Simulation summary

DFT (r2SCAN) predicts that NiNa2KO2 [I4/mmm, tetragonal] has a shear modulus of 11 GPa and a Young's modulus E of 31 GPa.
r²SCAN+U predicts that rutile-type VF2 has a shear modulus of 29 GPa and a Young's modulus E of 80 GPa.
r²SCAN+U predicts that Cu3O4 [P-1, triclinic] has a shear modulus of 43 GPa and a Young's modulus E of 115 GPa.
DFT (r2SCAN) predicts that ThCeO4 [R-3m, rhombohedral] has a shear modulus of 85 GPa and a Young's modulus E of 222 GPa.
DFT (r2SCAN) predicts that YbCuO2 [P4/mmm] has a shear modulus of 63 GPa and a Young's modulus E of 166 GPa.
DFT (r2SCAN) gives Hf3YGd3O11 [P1, triclinic] a shear modulus of 69 GPa and a Young's modulus E of 180 GPa.
DFT (r2SCAN) gives TiSc2O5 [Cm, monoclinic] a shear modulus of 57 GPa and a Young's modulus E of 152 GPa.
DFT (r2SCAN) predicts that NiFe2Y5 [P3m1, trigonal] has a shear modulus of 21 GPa and a Young's modulus E of 56 GPa.